Calculated properties

TiNi3-type ThPd3 in P6_3/mmc (species: H2O O2) was studied in r²SCAN, where its energy released on H2O uptake equals 2.28 eV per molecule, its H2O uptake by weight in the first reaction step equals 1.6 %, its energy released on O2 uptake equals 9.55 eV per molecule and its O2 uptake by weight in the first reaction step equals 1.5 %.